Relaxed structures from a DFT study of an O vacancy near the interface of orthorhombic HfO2(100) on amorphous SiO2

They can include metastable forms and reference structures, such as a clean host or a free molecule. Learned potentials proposed many of the starting structures, and made any amorphous part.

A reaction's end (H2Hf50O173Si37, charge +2), relaxed in HSE06:
262
Lattice="11.2608 0 0 0.0512 11.2991 0 0 0 25.829" pbc="T T T"
O 9.628 7.976 0.005
O 11.155 10.23 0.031
O 6.701 1.083 0.145
O 2.857 6.013 0.161
O 4.923 7.649 0.218
O 9.258 1.915 0.31
O 0.316 6.76 0.328
O 7.222 8.845 0.27
O 4.847 4.139 0.435
O 2.435 10.916 0.385
Hf 2.396 1.833 0.926
Hf 9.064 4.117 0.94
Hf 1.072 4.948 0.912
Hf 3.53 9.278 1.053
Hf 11.235 8.576 1.173
Hf 6.788 10.687 1.244
Hf 5.874 2.788 1.349
Hf 4.604 5.876 1.27
Hf 10.417 0.606 1.419
Hf 8.181 7.38 1.394
O 4.21 1.604 1.796
O 10.854 3.713 1.849
O 8.741 10.702 1.758
O 6.536 6.186 1.882
O 1.835 8.436 1.899
O 7.661 3.33 2.424
O 2.007 3.396 2.432
O 5.312 10.068 2.414
O 0.927 1.097 2.452
O 9.873 7.91 2.549
O 8.841 5.594 2.58
O 4.137 7.896 2.649
O 6.459 1.023 2.717
O 3.222 5.577 2.664
O 10.987 10.19 2.671
O 0.715 6.128 2.956
O 7.465 8.625 3.005
O 3.007 10.693 3.047
O 9.76 1.621 3.116
O 5.285 3.981 3.051
Hf 4.584 0.518 3.585
Hf 0.252 2.838 3.587
Hf 7.013 5.095 3.626
Hf 2.394 7.298 3.587
Hf 9.217 9.665 3.686
Hf 7.912 1.812 3.996
Hf 3.407 4.056 3.992
Hf 10.253 6.282 3.993
Hf 5.614 8.562 3.954
Hf 1.25 10.836 3.967
O 3.476 1.961 4.485
O 10.298 4.226 4.53
O 5.792 6.505 4.494
O 1.248 8.753 4.524
O 8.045 11.059 4.532
O 0.506 1.287 5.03
O 9.517 8.078 5.043
O 5.028 10.326 5.043
O 7.268 3.558 5.056
O 2.726 5.806 5.108
O 1.658 3.537 5.217
O 8.419 5.808 5.204
O 10.652 10.342 5.242
O 6.131 1.307 5.299
O 3.918 8.057 5.273
O 4.636 4.254 5.726
O 0.151 6.515 5.733
O 6.901 8.804 5.699
O 2.433 11.043 5.747
O 9.119 2.024 5.761
Hf 4.538 6.314 6.245
Hf 0.051 8.599 6.232
Hf 6.796 10.864 6.241
Hf 2.292 1.792 6.251
Hf 9.062 4.07 6.254
Hf 10.327 0.633 6.571
Hf 5.825 2.877 6.631
Hf 1.341 5.112 6.62
Hf 8.063 7.394 6.551
Hf 3.622 9.642 6.612
O 6.374 6.22 7.123
O 8.621 10.807 7.144
O 4.096 1.75 7.224
O 10.877 3.967 7.19
O 1.876 8.554 7.181
O 0.821 1.138 7.605
O 9.822 7.939 7.63
O 7.591 3.44 7.704
O 3.116 5.655 7.674
O 5.388 10.217 7.701
O 8.729 5.663 7.82
O 10.986 10.166 7.791
O 6.481 1.168 7.925
O 1.971 3.385 7.917
O 4.228 7.967 7.896
O 0.742 6.261 8.335
O 7.461 8.53 8.344
O 9.737 1.734 8.428
O 5.231 3.966 8.421
O 3.066 10.791 8.39
Hf 2.458 7.39 8.845
Hf 9.133 9.72 8.783
Hf 4.717 0.648 8.931
Hf 0.179 2.868 8.913
Hf 6.897 5.214 8.875
Hf 10.149 6.374 9.138
Hf 1.213 10.792 9.106
Hf 7.886 1.928 9.277
Hf 3.406 4.03 9.311
Hf 5.664 8.686 9.286
O 5.658 6.625 9.698
O 1.226 8.741 9.758
O 10.325 4.359 9.858
O 8.144 11.196 9.89
O 3.522 1.949 10.003
O 0.616 1.206 10.13
O 2.712 5.808 10.225
O 9.524 8.143 10.208
O 10.587 10.374 10.27
O 7.275 3.704 10.371
O 8.378 5.946 10.373
O 5.032 10.444 10.379
O 6.154 1.46 10.557
O 1.602 3.495 10.597
O 3.78 8.199 10.63
O 4.627 4.311 11.036
O 0.069 6.609 11.008
O 6.938 8.936 10.975
O 9.094 2.185 11.111
O 2.23 10.802 11.083
Hf 11.159 8.695 11.289
Hf 4.442 6.384 11.428
Hf 2.178 1.53 11.489
Hf 8.99 4.25 11.477
Hf 10.02 0.469 11.638
Hf 6.824 10.968 11.606
Hf 1.177 5.183 11.787
Hf 8.134 7.501 11.832
Hf 5.911 3.046 12.015
H 1.768 7.892 12.047
Hf 3.69 9.742 12.134
O 6.352 6.293 12.155
O 10.807 3.914 12.485
O 8.534 11.04 12.542
O 0.304 1.43 12.648
H 1.668 8.365 12.639
O 2.904 5.891 12.744
O 3.571 0.722 12.842
O 9.816 8.138 12.827
O 11.008 10.196 12.821
O 8.76 5.759 12.953
O 6.177 1.275 13.05
O 4.625 7.707 13.14
O 5.373 10.331 13.148
O 1.907 3.196 13.221
O 7.459 3.769 13.169
Si 0.282 2.838 13.426
O 4.495 3.251 13.482
Si 6.076 7.149 13.587
O 7.281 8.17 13.562
O 0.773 5.747 13.746
Si 4.928 0.524 13.762
O 2.628 9.582 13.817
Si 10.315 9.214 13.957
Si 7.808 5.099 14.123
Si 3.17 3.408 14.343
Si 2.247 6.03 14.29
O 6.448 5.911 14.599
O 0.347 8.585 14.676
O 10.997 2.687 14.879
Si 1.904 8.83 15.05
O 2.941 4.811 15.079
O 2.539 7.345 15.149
O 9.24 9.589 15.088
O 4.831 0.696 15.367
O 2.856 2.255 15.424
O 8.706 4.947 15.441
O 0.373 0.302 15.939
Si 11.002 1.754 16.206
Si 4.114 1.815 16.349
O 9.509 7.324 16.367
O 5 3.179 16.48
O 1.893 9.566 16.488
O 9.452 1.546 16.59
Si 9.245 8.911 16.591
Si 9.4 5.747 16.686
O 10.791 4.994 17.026
Si 0.653 10.443 17.072
O 7.439 3.085 17.23
O 0.533 2.602 17.323
O 10.543 9.588 17.308
O 7.842 9.146 17.405
Si 5.996 3.615 17.691
O 3.691 1.366 17.839
Si 8.619 2.181 17.822
Si 11.029 3.798 18.111
O 6.069 5.186 18.091
O 8.601 5.571 18.056
O 1.038 11.194 18.446
O 7.96 0.995 18.678
O 9.656 3.11 18.657
Si 7.102 8.914 18.871
O 5.523 2.784 18.984
Si 7.314 5.813 18.965
O 5.485 9.056 19.148
Si 4.249 1.854 19.309
O 0.648 4.301 19.333
O 7.324 7.38 19.265
O 1.261 6.873 19.658
O 10.043 0.004 19.843
Si 8.459 0.104 19.928
O 7.827 9.946 19.88
Si 0.369 10.905 19.898
O 4.734 0.555 20.103
O 0.513 9.327 20.075
O 3.276 2.654 20.341
O 3.074 8.705 20.338
O 7.438 5.055 20.374
Si 1.151 5.415 20.353
Si 1.544 8.204 20.54
Si 4.681 8.772 20.554
O 2.623 5.085 20.892
O 0.999 0.425 21.094
O 5.072 4.325 21.184
O 8.094 0.877 21.274
O 5.173 7.424 21.311
Si 3.557 3.89 21.39
O 0.176 5.503 21.646
Si 4.702 0.176 21.68
Si 6.574 4.604 21.658
O 5.041 9.902 21.66
O 1.101 7.905 22.074
O 7.238 3.251 22.215
O 3.279 0.462 22.334
Si 7.28 1.658 22.391
Si 1.7 0.651 22.516
O 5.796 1.035 22.495
O 6.479 5.757 22.797
Si 0.448 6.605 22.804
Si 5.45 7.01 22.852
O 3.355 3.656 22.988
O 1.381 2.117 23.125
O 4.073 6.688 23.628
O 1.255 10.875 23.639
O 10.349 6.765 23.658
O 6.158 8.205 23.719
O 8.1 1.416 23.771
O 1.593 6.194 23.854
Si 2.5 2.835 24.089
Si 2.808 6.942 24.63
O 3.304 1.738 24.943
O 2.634 8.465 25.15
Si 10.129 6.433 25.239
Si 5.858 8.673 25.212
Si 1.141 11.066 25.218
Si 7.897 1.926 25.255
O 1.859 3.564 25.458
O 10.617 4.78 25.493
O 7.4 3.42 25.624
O 5.188 10.095 25.615
O 0.578 1.228 25.753
O 8.588 5.889 25.806
